DFT results

## KCu2H3P2O8F2 (C2/m)
r2SCAN+U results
average Bader volume of K: 18.9 Å3
average Bader volume of Cu: 9.2 Å3
average Bader volume of H: 2.0 Å3
average Bader volume of P: 2.9 Å3
average Bader volume of O: 14.7 Å3
average Bader volume of F: 15.9 Å3

## MnAgZn2 intermetallic (No. 225)
r2SCAN results
average Bader volume of Mn: 13.2 Å3
average Bader volume of Ag: 18.1 Å3
average Bader volume of Zn: 14.2 Å3

## Lu4Al2O9 (LuAM) (No. 14)
r2SCAN results
average Bader volume of Lu: 12.0 Å3
average Bader volume of Al: 3.6 Å3
average Bader volume of O: 15.2 Å3

## Tl3Cu2Br2Cl5 (No. 139)
r2SCAN+U+rVV10 results
average Bader volume of Tl: 29.0 Å3
average Bader volume of Cu: 10.5 Å3
average Bader volume of Br: 35.5 Å3
average Bader volume of Cl: 23.8 Å3

## francium nickel bromide (FrNiBr3) (No. 194)
r2SCAN+U+rVV10 results
average Bader volume of Fr: 41.1 Å3
average Bader volume of Ni: 11.0 Å3
average Bader volume of Br: 34.1 Å3

## TiVPtZn intermetallic (No. 216)
r2SCAN results
average Bader volume of Ti: 10.0 Å3
average Bader volume of V: 12.1 Å3
average Bader volume of Pt: 23.8 Å3
average Bader volume of Zn: 12.8 Å3

## Sr2PbSnO6 (P21/c)
r2SCAN results
average Bader volume of Sr: 16.3 Å3
average Bader volume of Pb: 13.4 Å3
average Bader volume of Sn: 9.8 Å3
average Bader volume of O: 14.0 Å3

## Tl3SbS4 (No. 2)
r2SCAN+rVV10 results
average Bader volume of Tl: 29.1 Å3
average Bader volume of Sb: 18.1 Å3
average Bader volume of S: 28.7 Å3

## Cs2VAt5 (No. 42)
r2SCAN+rVV10 results
average Bader volume of Cs: 41.4 Å3
average Bader volume of V: 14.1 Å3
average Bader volume of At: 55.6 Å3

## C14H8F12FeP2 (No. 15)
r2SCAN+rVV10 results
average Bader volume of Fe: 10.4 Å3
average Bader volume of C: 9.1 Å3
average Bader volume of P: 17.0 Å3
average Bader volume of H: 6.2 Å3
average Bader volume of F: 14.7 Å3

## LaIrSbO (No. 129)
r2SCAN results
average Bader volume of La: 19.9 Å3
average Bader volume of Ir: 22.2 Å3
average Bader volume of Sb: 24.7 Å3
average Bader volume of O: 13.6 Å3

## CaMnF5 (C2/c)
r2SCAN+U results
average Bader volume of Ca: 11.8 Å3
average Bader volume of Mn: 7.5 Å3
average Bader volume of F: 16.2 Å3

## iron aluminum germanide (FeAl6Ge2) (No. 189)
r2SCAN results
average Bader volume of Fe: 29.8 Å3
average Bader volume of Al: 9.4 Å3
average Bader volume of Ge: 28.1 Å3

## magnesium palladium phosphide (Mg2Pd5P) (No. 55)
r2SCAN results
average Bader volume of Mg: 5.2 Å3
average Bader volume of Pd: 18.5 Å3
average Bader volume of P: 14.3 Å3

## rubidium cerium copper phosphide (RbCeCu2P2) (No. 164)
r2SCAN results
average Bader volume of Rb: 27.5 Å3
average Bader volume of Ce: 19.4 Å3
average Bader volume of Cu: 16.6 Å3
average Bader volume of P: 25.7 Å3

## Au4SiP8 (No. 88)
r2SCAN results
average Bader volume of Au: 23.1 Å3
average Bader volume of Si: 8.9 Å3
average Bader volume of P: 18.2 Å3